Na7LiB4O10 in P1 by DFT (PBE) => mean interatomic distance between lithium and its 4 nearest neighbouring atoms 2.149 Å